Computed values

DFT-PBEsol gives Ba2FeO3 (space group Immm) a transverse speed of sound in a polycrystal of 2.564 km/s and an elastic Debye temperature of 335.9 K.

MACE-MPA-0 (machine-learned potential) gives Nb5W3 (space group R32) a transverse speed of sound in a polycrystal of 1.876 km/s and an elastic Debye temperature of 242.8 K.

DFT-PBEsol gives ordered Ge0.25Si0.75 (space group Cmcm) a transverse speed of sound in a polycrystal of 4.338 km/s and an elastic Debye temperature of 521.1 K.

PET-OMAD-S (machine-learned potential) gives RhAu3 (space group Pm-3m) a transverse speed of sound in a polycrystal of 1.303 km/s and an elastic Debye temperature of 174.9 K.

DFT-PBEsol predicts that ordered Cs0.5Rb2.5Au2I (space group C2) has a transverse speed of sound in a polycrystal of 0.979 km/s and an elastic Debye temperature of 92.11 K.

PET-OMAD-S (machine-learned potential) gives Cs2Li4Br3Cl3 (space group I222) a transverse speed of sound in a polycrystal of 1.625 km/s and an elastic Debye temperature of 181.1 K.

DFT-PBEsol gives Cd2Si2P3As (space group C2) a transverse speed of sound in a polycrystal of 2.973 km/s and an elastic Debye temperature of 354.9 K.

DFT-PBEsol predicts that Ba2CN2I2 (space group C2/m) has a transverse speed of sound in a polycrystal of 1.395 km/s and an elastic Debye temperature of 152.9 K.